DFT results

Formula & Space group & Functional & Remark & Energy of mixing from In2Te and Tl2Te in the P-3m1 structure [meV/atom] \\
\hline
In3Te4Tl5 & P3m1 & mBEEF & doubtful: it includes the strain energy of another functional's geometry & 8.676 \\